{"formula": "alpha-germanium", "case": "In–In complex (In_{Ge}–In_{Ge}), total spin moment of 1 μB in the -1 charge state and 0 μB in the -2 charge state", "xc": "HSE06 + one-dimensional multiphonon theory", "remark": "the pair isn't bound at some charges; from an extrapolated curve; other routes probably dominate; such values missed their lab check badly, and real capture can be far faster", "direct nonradiative multiphonon hole capture cross section at T = 300 K, initial charge state -2 [cm²]": 4.4e-19, "direct nonradiative multiphonon hole capture cross section at T = 150 K, initial charge state -2 [cm²]": 1.9e-21, "direct nonradiative multiphonon hole capture cross section at T = 450 K, initial charge state -2 [cm²]": 9.7e-18, "direct multiphonon hole capture coefficient at 300 K for the defect in charge state -2 [cm³/s]": 8.3e-12, "local Arrhenius activation energy of the cross-section for capturing a hole at charge -2, near 300 K [eV]": 0.21}
{"formula": "2H-aluminium nitride", "case": "Ir substituting for Al, total spin moment of 1 μB in the -3 charge state and 0 μB in the -4 charge state", "xc": "DD-r2SCAN + one-dimensional multiphonon theory with HSE06 coupling", "remark": "an unsure charge correction; the repulsion is overstated; such values missed their lab check badly, and real capture can be far faster", "electron-capture cross section of the -3 charge state at 300 K, direct multiphonon process [cm²]": 3.7e-21}
{"formula": "alpha-quartz silicon(IV) oxide", "sg": "P3221", "case": "F–Sn complex (F_{O}–Sn_{Si}), net magnetization 1 μB (q = 0), 0 μB (q = -1), metastable geometry for q = 0", "xc": "r2SCAN + one-dimensional multiphonon theory with HSE06 coupling", "remark": "it has rearranged away from the named sites; one vibration describes it poorly; other routes probably dominate; such values missed their lab check badly, and real capture can be far faster", "direct nonradiative multiphonon hole capture cross section at T = 300 K, initial charge state -1 [cm²]": 1e-20}
{"formula": "4H-carborundum", "case": "C–P complex (C_{Si}–P_{Si}), Si_k–Si_k site pair, M(q = 0) = 1 μ_B, M(q = -1) = 0 μ_B", "xc": "DD-r2SCAN + one-dimensional multiphonon theory with HSE06 coupling", "remark": "one charge is never the lowest (negative U); from an extrapolated curve; other routes probably dominate; such values missed their lab check badly, and real capture can be far faster", "direct nonradiative multiphonon hole capture cross section at T = 300 K, initial charge state -1 [cm²]": 2.1e-22}
{"formula": "indium gallium zinc oxide", "sg": "P2/m", "case": "N–Zn complex (N_{O}–Zn_{Ga}), cation-ordered structure, O site coordinated by 2 Ga + 2 Zn (mean distance 2.03 Å), total magnetic moment 1 μB for q = -1 and 0 μB for q = -2", "xc": "r2SCAN + one-dimensional multiphonon theory with HSE06 coupling", "remark": "the pair isn't bound at some charges; such values missed their lab check badly, and real capture can be far faster", "electron-capture cross section of the -1 charge state at 300 K, direct multiphonon process [cm²]": 6.7e-21}
{"formula": "β-trisilicon tetranitride", "case": "C–vacancy complex (C_{N}–V_{N}), 3-fold Si-coordinated N site (mean distance 1.73 Å) and 3-fold Si-coordinated N site (mean distance 1.74 Å), total magnetic moment 0 μB for q = +2 and 1 μB for q = +1, metastable configuration for q = +1", "xc": "r2SCAN + one-dimensional multiphonon theory with HSE06 coupling", "remark": "one charge is never the lowest (negative U); from an extrapolated curve; other routes probably dominate; depends on where the coupling is taken; such values missed their lab check badly, and real capture can be far faster", "electron-capture cross section of the +2 charge state at 300 K, direct multiphonon process [cm²]": 3e-20}
{"formula": "m-hafnium(IV) oxide", "case": "Fe at an interstitial site, total spin moment of 4 μB in the +2 charge state and 3 μB in the +1 charge state", "xc": "r2SCAN + one-dimensional multiphonon theory with HSE06 coupling", "remark": "the spin is unsure; a lower electronic state was found; from an extrapolated curve; other routes probably dominate; depends on where the coupling is taken; such values missed their lab check badly, and real capture can be far faster", "electron-capture cross section of the +2 charge state at 300 K, direct multiphonon process [cm²]": 1.6e-21}
{"formula": "hafnon (hafnium(IV) silicate)", "case": "vanadium substituting for Hf, total spin moment of 0 μB in the +1 charge state and 1 μB in the 0 charge state", "xc": "HSE06 + one-dimensional multiphonon theory", "remark": "such values missed their lab check badly, and real capture can be far faster", "direct nonradiative multiphonon hole capture cross section at T = 300 K, initial charge state 0 [cm²]": 1e-16, "direct nonradiative multiphonon hole capture cross section at T = 150 K, initial charge state 0 [cm²]": 1.3e-16, "direct nonradiative multiphonon hole capture cross section at T = 450 K, initial charge state 0 [cm²]": 9.4e-17, "direct multiphonon hole capture coefficient at 300 K for the defect in charge state 0 [cm³/s]": 6.3e-10, "local Arrhenius activation energy of the cross-section for capturing a hole at charge 0, near 300 K [eV]": -0.01}